Relaxed structures from a DFT study of the reaction SiH2Cl* → SiH2* + Cl* (further dissociation; following SiH2Cl2 → SiH2Cl* + Cl*; the grafted Si is bonded to one Pt of the surface) on bare Pt(111)

They can include metastable forms and reference structures, such as a clean host or a free molecule. Learned potentials proposed many of the starting structures, and made any amorphous part.

A slab (Cl2H2Pt64Si), relaxed in r2SCAN+rVV10 with the first 32 atoms held:
69
Lattice="11.1024 0 0 -5.5512 9.615 0 0 0 22.5" pbc="T T F"
Pt 0 1.603 6
Pt 2.776 1.603 6
Pt 5.551 1.603 6
Pt 8.327 1.603 6
Pt -1.388 4.006 6
Pt 1.388 4.006 6
Pt 4.163 4.006 6
Pt 6.939 4.006 6
Pt -2.776 6.41 6
Pt 0 6.41 6
Pt 2.776 6.41 6
Pt 5.551 6.41 6
Pt -4.163 8.814 6
Pt -1.388 8.814 6
Pt 1.388 8.814 6
Pt 4.163 8.814 6
Pt 1.388 0.801 8.266
Pt 4.163 0.801 8.266
Pt 6.939 0.801 8.266
Pt 9.715 0.801 8.266
Pt 0 3.205 8.266
Pt 2.776 3.205 8.266
Pt 5.551 3.205 8.266
Pt 8.327 3.205 8.266
Pt -1.388 5.609 8.266
Pt 1.388 5.609 8.266
Pt 4.163 5.609 8.266
Pt 6.939 5.609 8.266
Pt -2.776 8.012 8.266
Pt 0 8.012 8.266
Pt 2.776 8.012 8.266
Pt 5.551 8.012 8.266
Pt -0.005 0.012 10.52
Pt 5.549 0.019 10.542
Pt -1.379 2.416 10.537
Pt 1.374 2.403 10.519
Pt 4.165 2.403 10.508
Pt 6.936 2.401 10.51
Pt -0.02 4.807 10.527
Pt 2.792 4.789 10.53
Pt 5.559 4.803 10.51
Pt -4.154 7.201 10.497
Pt -1.387 7.201 10.503
Pt 1.376 7.196 10.498
Pt 4.159 7.206 10.495
Pt -2.775 9.601 10.5
Pt 2.772 9.604 10.498
Pt 8.322 4.777 10.572
Pt 2.757 1.571 12.749
Pt 5.545 1.471 12.791
Pt 8.334 1.554 12.753
Pt 1.358 4.029 12.793
Pt 4.06 4.058 12.783
Pt 7.029 4.059 12.786
Pt -2.765 6.443 12.816
Pt -0.004 6.416 12.816
Pt 2.748 6.435 12.799
Pt 5.547 6.44 12.763
Pt -4.165 8.794 12.793
Pt -1.41 8.761 12.805
Pt 1.398 8.762 12.802
Pt 4.153 8.786 12.794
Pt 0.002 1.56 12.853
Pt -1.357 4.007 12.955
Cl 5.548 3.187 14.564
Si -1.078 3.681 15.172
Cl -0.095 1.79 15.432
H 8.768 3.5 15.939
H -0.177 4.622 15.876

A slab (Cl2H2Pt64Si), relaxed in r2SCAN+rVV10 with the first 32 atoms held:
69
Lattice="11.1024 0 0 -5.5512 9.615 0 0 0 22.5" pbc="T T F"
Pt 0 1.603 6
Pt 2.776 1.603 6
Pt 5.551 1.603 6
Pt 8.327 1.603 6
Pt -1.388 4.006 6
Pt 1.388 4.006 6
Pt 4.163 4.006 6
Pt 6.939 4.006 6
Pt -2.776 6.41 6
Pt 0 6.41 6
Pt 2.776 6.41 6
Pt 5.551 6.41 6
Pt -4.163 8.814 6
Pt -1.388 8.814 6
Pt 1.388 8.814 6
Pt 4.163 8.814 6
Pt 1.388 0.801 8.266
Pt 4.163 0.801 8.266
Pt 6.939 0.801 8.266
Pt 9.715 0.801 8.266
Pt 0 3.205 8.266
Pt 2.776 3.205 8.266
Pt 5.551 3.205 8.266
Pt 8.327 3.205 8.266
Pt -1.388 5.609 8.266
Pt 1.388 5.609 8.266
Pt 4.163 5.609 8.266
Pt 6.939 5.609 8.266
Pt -2.776 8.012 8.266
Pt 0 8.012 8.266
Pt 2.776 8.012 8.266
Pt 5.551 8.012 8.266
Pt 0.009 0.021 10.542
Pt 5.556 0.005 10.539
Pt -1.379 2.414 10.496
Pt 1.385 2.406 10.504
Pt 4.176 2.399 10.503
Pt 6.943 2.402 10.504
Pt 0.01 4.83 10.52
Pt 5.547 4.809 10.501
Pt -4.144 7.197 10.517
Pt -1.381 7.188 10.535
Pt 1.378 7.194 10.524
Pt 4.165 7.201 10.496
Pt -2.765 9.584 10.495
Pt 2.778 9.591 10.491
Pt 2.773 4.776 10.602
Pt 8.309 4.808 10.563
Pt 2.801 1.537 12.721
Pt 8.355 1.556 12.738
Pt -1.391 4.022 12.746
Pt 0.021 1.483 12.806
Pt 5.572 1.466 12.787
Pt 1.436 4.025 12.831
Pt 7.017 4.038 12.786
Pt 4.13 4.053 12.796
Pt 5.564 6.435 12.783
Pt 2.795 6.458 12.829
Pt -4.15 8.764 12.811
Pt -1.387 8.775 12.825
Pt 1.44 8.774 12.813
Pt 4.171 8.772 12.81
Pt 0.059 6.428 12.936
Pt -2.791 6.432 12.956
Cl 5.561 3.194 14.599
Cl 0.349 2.964 14.719
Si -1.353 6.645 14.749
H -1.353 7.9 15.558
H -1.356 5.506 15.711

A slab (Cl2H2Pt64Si), relaxed in r2SCAN+rVV10 with the first 32 atoms held:
69
Lattice="11.1024 0 0 -5.5512 9.615 0 0 0 22.5" pbc="T T F"
Pt 0 1.603 6
Pt 2.776 1.603 6
Pt 5.551 1.603 6
Pt 8.327 1.603 6
Pt -1.388 4.006 6
Pt 1.388 4.006 6
Pt 4.163 4.006 6
Pt 6.939 4.006 6
Pt -2.776 6.41 6
Pt 0 6.41 6
Pt 2.776 6.41 6
Pt 5.551 6.41 6
Pt -4.163 8.814 6
Pt -1.388 8.814 6
Pt 1.388 8.814 6
Pt 4.163 8.814 6
Pt 1.388 0.801 8.266
Pt 4.163 0.801 8.266
Pt 6.939 0.801 8.266
Pt 9.715 0.801 8.266
Pt 0 3.205 8.266
Pt 2.776 3.205 8.266
Pt 5.551 3.205 8.266
Pt 8.327 3.205 8.266
Pt -1.388 5.609 8.266
Pt 1.388 5.609 8.266
Pt 4.163 5.609 8.266
Pt 6.939 5.609 8.266
Pt -2.776 8.012 8.266
Pt 0 8.012 8.266
Pt 2.776 8.012 8.266
Pt 5.551 8.012 8.266
Pt 0.002 0.011 10.519
Pt 5.549 0.026 10.538
Pt 1.375 2.408 10.523
Pt 4.167 2.41 10.506
Pt 6.946 2.41 10.505
Pt -0.011 4.814 10.524
Pt 2.799 4.797 10.535
Pt 5.559 4.81 10.509
Pt -4.135 7.199 10.522
Pt -1.393 7.199 10.524
Pt 1.369 7.202 10.496
Pt 4.164 7.213 10.492
Pt -2.774 9.608 10.497
Pt 2.775 9.612 10.492
Pt -1.364 2.424 10.561
Pt 8.318 4.797 10.565
Pt 2.765 1.594 12.742
Pt 5.555 1.496 12.787
Pt 8.34 1.577 12.751
Pt 1.373 4.036 12.791
Pt 4.074 4.077 12.789
Pt 7.019 4.06 12.774
Pt 0.017 6.437 12.831
Pt 2.75 6.451 12.797
Pt 5.543 6.458 12.765
Pt -4.167 8.805 12.784
Pt -1.403 8.798 12.802
Pt 1.402 8.781 12.796
Pt 4.155 8.804 12.781
Pt -0.008 1.61 12.889
Pt -1.343 3.997 12.934
Pt -2.781 6.477 12.95
Cl 5.53 3.205 14.577
Si -1.811 5.366 14.737
Cl 0.198 1.394 15.16
H -0.696 6.005 15.499
H -2.769 4.815 15.735

A slab (Cl2H2Pt64Si), relaxed in r2SCAN+rVV10 with the first 32 atoms held:
69
Lattice="11.1024 0 0 -5.5512 9.615 0 0 0 22.5" pbc="T T F"
Pt 0 1.603 6
Pt 2.776 1.603 6
Pt 5.551 1.603 6
Pt 8.327 1.603 6
Pt -1.388 4.006 6
Pt 1.388 4.006 6
Pt 4.163 4.006 6
Pt 6.939 4.006 6
Pt -2.776 6.41 6
Pt 0 6.41 6
Pt 2.776 6.41 6
Pt 5.551 6.41 6
Pt -4.163 8.814 6
Pt -1.388 8.814 6
Pt 1.388 8.814 6
Pt 4.163 8.814 6
Pt 1.388 0.801 8.266
Pt 4.163 0.801 8.266
Pt 6.939 0.801 8.266
Pt 9.715 0.801 8.266
Pt 0 3.205 8.266
Pt 2.776 3.205 8.266
Pt 5.551 3.205 8.266
Pt 8.327 3.205 8.266
Pt -1.388 5.609 8.266
Pt 1.388 5.609 8.266
Pt 4.163 5.609 8.266
Pt 6.939 5.609 8.266
Pt -2.776 8.012 8.266
Pt 0 8.012 8.266
Pt 2.776 8.012 8.266
Pt 5.551 8.012 8.266
Pt 0.017 0.026 10.546
Pt 5.571 0.014 10.54
Pt -1.363 2.422 10.532
Pt 1.396 2.403 10.505
Pt 4.19 2.401 10.501
Pt 6.961 2.402 10.507
Pt 0.017 4.807 10.532
Pt 5.564 4.812 10.5
Pt 8.328 4.798 10.544
Pt -4.127 7.197 10.519
Pt -1.372 7.189 10.521
Pt 1.39 7.199 10.502
Pt 4.179 7.21 10.494
Pt -2.757 9.589 10.491
Pt 2.793 9.601 10.497
Pt 2.784 4.779 10.596
Pt 2.839 1.527 12.715
Pt 5.607 1.472 12.79
Pt 8.393 1.552 12.755
Pt 7.048 4.04 12.764
Pt 4.154 4.061 12.785
Pt 0.069 6.425 12.831
Pt 5.584 6.446 12.775
Pt 2.812 6.455 12.814
Pt -4.119 8.768 12.816
Pt -1.348 8.771 12.809
Pt 1.45 8.767 12.813
Pt 4.198 8.785 12.813
Pt 0.058 1.514 12.851
Pt -1.339 3.984 12.867
Pt 1.453 3.995 12.857
Pt -2.75 6.463 12.929
Cl 5.562 3.178 14.596
Si -1.736 5.368 14.687
Cl 0.876 2.742 14.852
H -0.578 5.987 15.407
H -2.654 4.827 15.728

A slab (Cl2H2Pt64Si), relaxed in r2SCAN+rVV10 with the first 32 atoms held:
69
Lattice="11.1024 0 0 -5.5512 9.615 0 0 0 22.5" pbc="T T F"
Pt 0 1.602 6
Pt 2.776 1.602 6
Pt 5.551 1.602 6
Pt 8.327 1.602 6
Pt -1.388 4.006 6
Pt 1.388 4.006 6
Pt 4.163 4.006 6
Pt 6.939 4.006 6
Pt -2.776 6.41 6
Pt 0 6.41 6
Pt 2.776 6.41 6
Pt 5.551 6.41 6
Pt -4.163 8.814 6
Pt -1.388 8.814 6
Pt 1.388 8.814 6
Pt 4.163 8.814 6
Pt 1.388 0.801 8.266
Pt 4.163 0.801 8.266
Pt 6.939 0.801 8.266
Pt 9.715 0.801 8.266
Pt 0 3.205 8.266
Pt 2.776 3.205 8.266
Pt 5.551 3.205 8.266
Pt 8.327 3.205 8.266
Pt -1.388 5.609 8.266
Pt 1.388 5.609 8.266
Pt 4.163 5.609 8.266
Pt 6.939 5.609 8.266
Pt -2.776 8.012 8.266
Pt 0 8.012 8.266
Pt 2.776 8.012 8.266
Pt 5.551 8.012 8.266
Pt 0 0.012 10.499
Pt 5.544 0.024 10.536
Pt -1.385 2.43 10.53
Pt 4.169 2.405 10.504
Pt 6.958 2.389 10.545
Pt 0.007 4.805 10.537
Pt 5.547 4.798 10.5
Pt -4.154 7.201 10.489
Pt -1.379 7.196 10.501
Pt 1.38 7.188 10.495
Pt 4.154 7.231 10.529
Pt -2.771 9.612 10.492
Pt 2.774 9.611 10.499
Pt 1.368 2.415 10.555
Pt 2.788 4.774 10.557
Pt 8.314 4.787 10.558
Pt 5.516 1.476 12.806
Pt 0.091 1.628 12.777
Pt 2.793 1.565 12.771
Pt 8.263 1.628 12.757
Pt 4.075 4.052 12.795
Pt 7.02 4.091 12.802
Pt -0.011 6.439 12.839
Pt 2.742 6.408 12.812
Pt 5.578 6.406 12.764
Pt -2.766 6.458 12.816
Pt 1.37 8.748 12.767
Pt 4.165 8.701 12.782
Pt -4.143 8.799 12.768
Pt -1.411 8.764 12.808
Pt -1.386 4.06 12.926
Pt 1.403 4.039 12.969
Cl 9.646 0.727 14.601
Cl 5.537 3.194 14.594
Si -0.012 4.309 14.764
H -0.001 5.585 15.54
H -0.038 3.199 15.757
